DFT results

supported Sn_5 cluster on NH2- and NH-covered β-Si3N4(10-10) (4.5 and 4.5 per nm², respectively), lowest-lying isomer found, unreacted with the support by DFT-PBEsol (remark: the same calculation in r2SCAN+rVV10 missed its lab check) => E_frag (3 + 2 atoms, fragments adsorbed) 3.12 eV
amorphous In-Zn oxide (In:Zn = 1:5), Zn atom (bonded to 4 O; 3.49 Å from the defect) at an O vacancy (charge 0; the missing O was bonded to 1 In and 3 Zn; nearest metals Zn at 1.5 Å, Zn at 2.0 Å, Zn at 2.4 Å, In at 2.5 Å and Zn at 3.1 Å) by DFT-r2SCAN (remark: such values missed their lab check; a learned potential made the glass; the sign means little, as η is near 1) => QCC C_Q for Zn-67 -16.2 MHz, quadrupole asymmetry parameter η 0.97
interstitial F at the metastable form of the Σ5 (310)[001] symmetric tilt grain boundary in θ-CuAl2, one segregated atom for every 0.91 nm² of boundary by DFT-PBEsol (remark: not checked against measurements) => Rice-Wang embrittlement energy per solute atom, signed negative for embrittlers and positive for cohesion enhancers, solute at its lowest-energy site on either fracture surface -0.91 eV
one Kr atom on free-standing monolayer h-BN with a 16-atom hole (four rings, fused as in pyrene) whose 10 rim atoms each carry one H, the relaxed defect's two sides differ, and one is called the upper by RPBE-D3(0) on r2SCAN+rVV10 geometries (remark: r2SCAN+rVV10 missed its lab check on the few such cases measured) => adsorption energy (in its physisorption well on the way in from above, negative if bound) -0.150 eV
α-Al2O3 (space group R-3c), Rh_Al, charge -3, spin 1/2, about C1 symmetry, nucleus: Al with 3 O at 1.78 Å, 2.29 Å from the atom with the most spin by r2SCAN on HSE06 geometries (remark: this charge is never the stable one; the isotropic part lacks core polarization) => isotropic hyperfine parameter a for ²⁷Al -65.7 MHz, ²⁷Al anisotropic hyperfine constant b (A∥ = a + 2b) -2.12 MHz
cleavage of the Sn–O bond by H3PO4 in water for the Sn(OH)3-OSn(OH)3 cluster model of SnO2, 1 M etchant, 3 more waters treated explicitly, bond from the metal to the incoming group forms first by r2SCAN-D4/SMD//B3LYP-D4 (remark: this method missed its lab check; the vibrations don't confirm a saddle; includes the metal's uptake of water; the metal may hold too few waters; forms with a further bridge, which can be much lower, were left out) => Gibbs energy of activation for TS1 measured from the separated reactants (Sn-O formation and H transfer, 25 °C) -82.8 kJ mol⁻¹
decomposition of surface-bound Si2Cl6 to surface-bound SiCl2SiCl3 and Cl on Si-terminated IrSi(011) (b < a < c) bearing an F precoverage of 5.1 per nm², A = 1.57 nm² by harmonic transition-state theory on rev-vdW-DF2 (remark: this method missed its lab check on clean surfaces' barriers; the saddle has no imaginary mode on a rigid slab; may be too fast, as any rise to the separated fragments isn't counted) => log10(kf/s⁻¹) at 200 °C -3.1, log10(kf/s⁻¹) at 300 °C -0.6, log10(kf/s⁻¹) at 400 °C 1.2, common logarithm of the reaction probability per surface collision from the gas phase at 300 °C, layer blocking not included -13.7
HfZrO4 (space group Pc), Ti on Hf's site next to Y on Hf's site, polar orthorhombic phase, Hf and Zr in alternate (001) planes, charge 0, spin 1/2, about C1 symmetry, nucleus: Zr with 7 O at 2.03 to 2.25 Å, 3.18 Å from the atom with the most spin by PBEsol on HSE06 geometries (remark: not checked against measurements; a lower, rearranged state exists) => quadrupolar coupling constant of ⁹¹Zr -31.1 MHz
monoclinic ZrO2 (space group P21/c), Cl on O's site, on the O site with 3 Zr neighbours at a mean 2.09 Å, net spin 0 μB at charge +1 and 1 μB at charge 0 by DD-r2SCAN => (1+/0) CTL above the VBM 5.31 eV, (1+/0) CTL below the CBM 0.70 eV
homogeneous gas-phase protolytic reaction between Ti(CH3)Cl3 and CH3OH producing Ti(CH3O)Cl3 and CH4 by transition-state theory with Eckart tunneling on PW6B95-D3(BJ)//ωB97X-D3(BJ) (remark: the same calculation in ωB97M-V missed its lab check on rates) => log10 k_HPL at 100 °C (k in cm³/molecule/s) -19.3, log10 k_HPL at 200 °C (k in cm³/molecule/s) -18.4, log10 k_HPL at 300 °C (k in cm³/molecule/s) -17.8, log10 k_HPL at 400 °C (k in cm³/molecule/s) -17.3
alpha-quartz SiO2 (space group P3221), Hf on Si's site next to Mg on Si's site, charge -1, spin 1/2, about C1 symmetry, nucleus: Si with 4 O at 1.61 to 1.65 Å, 4.15 Å from the atom with the most spin by DFT-HSE06 (remark: HSE06, which gave the structure, may spread the hole too far; the isotropic part lacks core polarization) => ²⁹Si principal hyperfine coupling constant (smallest in magnitude) 0.47 MHz, ²⁹Si principal hyperfine coupling constant (intermediate in magnitude) 1.06 MHz, ²⁹Si HF tensor principal value Aii (largest in magnitude) 1.07 MHz
bixbyite Sc2O3, Al_Sc, Sc site surrounded by 6 O atoms averaging 2.12 Å away, m_tot(q = +1) = 1 μB, m_tot(q = 0) = 0 μB, q = 0 not in its ground-state configuration by DFT-HSE06 => configuration-coordinate difference ΔQ between the q = +1 and q = 0 equilibrium geometries 2.76 amu^½ Å, max. atomic displacement, +1/0 0.40 angstrom
4H-SiC, Pd_Si, 4H polytype, charge 0, spin 1, on the hexagonal site of Si, about Cs symmetry, nucleus: C with 4 Si at 1.87 to 1.89 Å, 4.79 Å from the atom with the most spin by r2SCAN on HSE06 geometries (remark: the ground state is unsure) => spin density integrated over the atom's Voronoi cell 0.024 electrons
a-InGaZnO (In:Ga:Zn = 1:1:2), O atom (bonded to 1 In, 2 Ga and 1 Zn; 3.21 Å from the defect) at an O vacancy (charge 0; the missing O was bonded to 1 In and 2 Zn; nearest metals Zn at 1.6 Å, Zn at 1.6 Å, In at 2.1 Å, Zn at 2.8 Å and In at 3.0 Å) by LAK on r2SCAN geometries (remark: such values missed their lab check; a learned potential made the glass) => nuclear quadrupole coupling constant C_Q of ¹⁷O 1.94 MHz
Si2CN4 (space group Aea2), Cr_C by DD-RSH-CAM => nearest-neighbour Cr–N distance, charge state -1 1.71 angstrom, displacement of Cr from the lattice site in charge state -1 1.00 angstrom, nearest-neighbour Cr–N distance, charge state -2 1.74 angstrom, displacement of Cr from the lattice site in charge state -2 1.18 angstrom, nearest-neighbour Cr–N distance, charge state -4 1.74 angstrom, displacement of Cr from the lattice site in charge state -4 1.23 angstrom
Si(100)-(2×1) with the dangling bond of each dimer atom saturated by H, band of the bend of SiH bonded to three Si (6 modes per cell) at the reacting site after the step Si-H* + Mo(NtBu)2(NMe2)2 → Si-Mo(NtBu)2(NMe2)* + HNMe2, simulation cell of 1.2 nm² by rev-vdW-DF2 (remark: not checked against measurements; the product may have lower forms) => out-of-plane IR intensity per cell 1.1 km/mol